When a N-for-O substitution neighboring a N-for-O substitution (NO–NO) in InGaZnO<sub>4</sub> (P2/m, No. 10) (Ga and Zn ordered in rows, charge +3, spin 1/2, on the O site with 2 Ga and 2 Zn at a mean 1.99 Å and the O site with 1 Ga and 3 In at a mean 2.15 Å, about Cs symmetry, nucleus: In with 5 O at 2.09 to 2.19 Å, 2.96 Å from the atom with the most spin, mean of 2 alike) is calculated with HSE06, the C<sub>Q</sub>(¹¹⁵In) is 255 MHz, the EFG asymmetry parameter η is 0.67, the spin density integrated over the atom's Voronoi cell is 0.005 electrons, the PAW-sphere p spin population of the atom is 0.001 electrons and the N<sub>d</sub>↑ − N<sub>d</sub>↓ in the atom's PAW sphere is 0.001 electrons.
When a Ta-for-W substitution (TaW) in W<sub>2</sub>N (I4<sub>1</sub>/amd, No. 141) is calculated with RPBE on r2SCAN geometries (remark: not checked against measurements; the host's order may not be its lowest), the Ta impurity formation energy, referenced to bulk Ta and bulk W is -1.42 eV.
When a C atom (in CH3Al; bonded to 3 H and Al) of reacted AlMe3 (split into CH3Al (on Ru) and 2 × CH3 (on Ru)) on Ru(0001) (clean surface) (at a coverage of 0.99/nm²) is calculated with r2SCAN ΔSCF on r2SCAN+rVV10 geometries (remark: its lab check passed, but had no case like this; other products may be lower), the Fermi-referenced C 1s XPS binding energy calibrated to a single measured peak is 283.50 eV.
When YAlO<sub>3</sub> perovskite (Pnma (No. 62), unstressed, pseudo-cubic axes ordered a ≤ b ≤ c) is calculated with PBEsol (remark: the same calculation in PBEsol on the r2SCAN+rVV10 structure missed its lab check), the ion-clamped dielectric constant in the a direction is 4.08, the ion-clamped dielectric constant along b is 4.20 and the high-frequency dielectric constant along c is 4.20.
When the band of the Si-H stretch of SiH bonded to Ge and two Si (one mode per cell) at the reacting site before the step Cl* + H* → HCl(g) (at two bonded surface atoms (Si-Cl and Ge-H)) on otherwise H-covered Si(110) (1.3 nm² cell) is calculated with r2SCAN+rVV10, the mean bond length ⟨r⟩ of the stretching bonds is 1.493 Å and the k<sub>∥</sub> (Cartesian, interatomic, along the bond) is 16.0 eV/Å².
When a substrate-free HfO<sub>2</sub> film with a thickness of 8 cation layers, cut parallel to the (011) plane of the polar Pca21 crystal (polar axis ∥ c, double-sided HF adsorption at 3 per 37 Å² per face) is calculated with one-shot HSE06 on r2SCAN+rVV10 orbitals and geometries (remark: not checked against measurements), the total energy of the corresponding bulk phase relative to the bulk m-phase (P21/c) is 71.9 meV per cation.
When C on O's site next to interstitial F in α-quartz SiO2 (P3221) (charge 0, spin 1/2, about C1 symmetry, nucleus: F with 1 C at 1.36 Å, part of the defect, 1.36 Å from the atom with the most spin) is calculated with HSE06 (remark: in a test radical the isotropic part was over 25% off the all-electron value), the ¹⁹F isotropic hyperfine interaction A<sub>iso</sub> is 134 MHz and the ¹⁹F dipolar hyperfine coupling T (A∥ = A<sub>iso</sub> + 2T) is 228 MHz.
When MoF<sub>3</sub>* → MoF<sub>2</sub>* + F* on Mo(111) is calculated with optB88-vdW//rev-vdW-DF2 (remark: the same calculation in rev-vdW-DF2 missed its lab check), the barrier height from the adsorbed reactant to the transition state is 0.17 eV.
When the etch step *OH + *OH → *O + H2O(g) (H2O forming from OH and a neighbouring OH; once the site has reacted with 2 HBr) on clean α-Al<sub>2</sub>O<sub>3</sub>(0001) surface (periodic slab with a lateral area of 1.37 nm²) is calculated with HSE06-D3(BJ)//r2SCAN+rVV10 (remark: the initial surface may have a lower form), the theoretical E<sub>g</sub> of the thin slab before reaction, surface states included is 5.52 eV, the slab HOMO energy vs. vacuum before the reaction step is -7.80 eV and the slab LUMO energy vs. vacuum before the reaction step is -2.28 eV.
When an ordered monolayer of the alkene C4H8 (Ge-H* + R-CH=CH2 → Ge-CH2CH2R*, R = ethyl) on (100)-oriented germanium (2x1 reconstruction, each dimer atom passivated by one hydrogen atom) (3.13 × 10¹⁴ molecules/cm², 1 per cell) is calculated with rev-vdW-DF2 (remark: not checked against measurements), the energy of reaction per attached molecule starting from the unfunctionalised substrate and the gas (negative if downhill) is -1.47 eV and the energy change per unit area on reaction of the gas with the uncoated surface (negative if energy is released) is -4.6 eV/nm².
When the reaction WHBr* → WH* + Br* on W(110) is calculated with RPBE//rev-vdW-DF2 (remark: this method puts whole depositions too far uphill), the ΔE<sub>rxn</sub> (species adsorbed separately) is 0.36 eV.
When AlH on Al-terminated γ-TiAl(110) is calculated with optB88-vdW//rev-vdW-DF2 (remark: the same calculation in rev-vdW-DF2 missed its lab check), the formation energy relative to Al(s) and H<sub>2</sub>(g) is -0.54 eV.
When bond scission in Ti(CH<sub>3</sub>)* yielding Ti(CH<sub>2</sub>)* + H* on Si-terminated TiSi(210) (axes chosen so that b < c < a) is calculated with rev-vdW-DF2, the d(C–H) at the transition state for the bond being cleaved is 1.79 Å, the magnitude of the TS imaginary frequency with the slab atoms held fixed is 730 cm-1, the net QTAIM charge on the adsorbate in the transition state is -0.02 e and the ZPE correction to E<sub>a</sub>,fwd is -0.17 eV.
We ran LAK ΔSCF on r2SCAN geometries on the O atom (of those within 4 Å) whose 1s level changes most at an O vacancy (charge +2) in amorphous In-Ga-Zn-O (In:Ga:Zn = 3:1:2) (remark: not checked against measurements; a learned potential made the glass; some sites include a lasting rearrangement of the glass) and found that its 1σ scatter in ΔE<sub>B</sub>(O 1s) over 21 sites is 0.41 eV.
When the N_O defect in a-In-Ga-Zn-O with a cation ratio of In:Ga:Zn = 1:4:1 (Ga–O bond distances of 1.88, 1.89 and 2.00 Å at this oxygen site before the defect is introduced) is calculated with HSE06 (relaxed in HSE06) (remark: a learned potential made the glass; not checked against measurements, and a related check on crystals missed; the RPA puts such levels lower in energy; one site in one model; may include the glass's own relaxation; includes a lasting rearrangement of the glass), the (+/-) thermodynamic transition level below the conduction band edge is 1.50 eV.
When a Zn atom (bonded to 4 O at 1.91 to 2.06 Å) in amorphous In-Ga-Zn-O (In:Ga:Zn = 4:1:1) (pristine structure from quench run 1) is calculated with r2SCAN (remark: such values missed their lab check; a learned potential made the glass; the sign means little, as η is near 1), the ⁶⁷Zn quadrupole coupling constant (C_Q) is -23.9 MHz and the EFG asymmetry parameter η is 0.98.
We ran r2SCAN on HfO<sub>2</sub> (polar orthorhombic Pca2₁) doped with La on 6.25% of the cation sublattice and charge-balanced by vacancies on 1.56% of O sites (unstressed, disorder represented by a single Hf<sub>30</sub>La<sub>2</sub>O<sub>63</sub> quasirandom cell) (remark: not checked against measurements) and found that its Hill-averaged bulk modulus is 202 GPa and its isotropic aggregate shear modulus, (G<sub>V</sub> + G<sub>R</sub>)/2 is 104 GPa.
We ran HSE06 on a Si atom (bonded to 3 O at 1.63 to 1.65 Å; 0.0 Å from the defect's centre; 3.5 Å into the amorphous SiO2 from the interface) at a Si dangling bond (backed by three O) (charge 0; spin moment 1 μB; 3.5 Å into the amorphous SiO2 from the interface) in a stack of SiO2 on Si(110) (model 2) (remark: one small model of the interface) and found that its IAO partial charge on Si in the ground state is 1.39 e.
We ran ωB97M-V//ωB97X-D3(BJ) on the reaction RhH(PF<sub>3</sub>)<sub>3</sub>(g) + e⁻ → Rh(PF<sub>3</sub>)<sub>3</sub>(g) + H⁻(g) (remark: not checked against measurements) and found that its 0 K thermochemical threshold energy is 2.41 eV.
When C solute at the CSL-matched Ir(111)‖Ti(0001) interface (1 solute per 1.02 nm², 16:13 surface unit cell match, twist angle 13.9°, Ti strain 2.7% and 2.7%) is calculated with PBEsol (remark: not checked against measurements; an idealized interface, with no sites tried inside the Ti; the interface's composition is only metastable; a lower structure may exist), the minimum segregation energy over all sites, relative to an interstitial site in bulk Ir (negative if bound) is -2.41 eV.
We ran RPBE + dilute-defect thermodynamics on an Al interstitial (Al<sub>i</sub>) in NiAl (Pm-3m, No. 221) (Al-Al split interstitial at an Al site, axis close to ⟨01-1⟩) (remark: not checked against measurements) and found that its apparent defect formation energy at 300 °C, stoichiometric composition is 5.22 eV, its Arrhenius formation energy at 300 °C in Al-rich material (0.2 at.% excess Al) is 4.61 eV and its Arrhenius formation energy at 300 °C in Ni-rich material (0.2 at.% excess Ni) is 5.53 eV.
We ran r2SCAN on HfOsSi (Ima2, No. 46) (with b the longest axis and c the shortest) and found that its a-axis lattice constant is 7.382 Å, its lattice parameter b is 11.429 Å and its cell parameter along the c axis is 6.635 Å.
When a N interstitial neighboring a N interstitial (N<sub>i</sub>–N<sub>i</sub>) in wurtzite GaN (P6<sub>3</sub>mc, No. 186) (charge +1, spin 1/2, about C1 symmetry, nucleus: Ga with 4 N at 1.93 to 1.94 Å, 2.72 Å from the atom with the most spin) is calculated with HSE06 (remark: the isotropic part lacks core polarization), the A<sub>iso</sub>(⁶⁹Ga) is 53.1 MHz and the anisotropic part (A∥ − a<sub>iso</sub>)/2 of the ⁶⁹Ga hyperfine interaction is 3.74 MHz.
When Rh interstitial in a-Hf<sub>41</sub>Si<sub>11</sub>N<sub>48</sub> (geometry-optimized from the largest cavities, site average) is calculated with r2SCAN (remark: not checked against measurements; a learned potential made the glass), the solution energy relative to bulk Rh is -0.72 eV.